Calculated properties

WC (tungsten carbide) (#186), (10-10) facet, film 10.8 angstroms in thickness by PBE → density of states within about 0.2 eV of the Fermi level 0.358 states/eV per atom
Rb2Cs2Cl3Br (#25), neutral native rubidium interstitial, biaxial ε_∥ = +0.8% on (100) ≡ {110}_tet, 32 atoms/cell by HSE06 (remark: doubtful) → net spin moment of the cell 1 μB
SnAg6Sb (#25), neutral silver vacancy (site 4 of 4), 32-atom simulation cell, with respect to the elemental phases by PBE → defect formation energy 0.3 eV
AlGa2P3 (#156), silicon on the gallium site (site 2 of 2), with 12.5% silicon by PBE (remark: doubtful) → net spin moment of the cell 0.000 μB, largest spin moment on one atom 0.000 μB